DFT results

With DFT (PBEsol), we obtain for Li3Co2TaO6 (C2/m, no. 12) a formation energy of -1.9 eV per atom.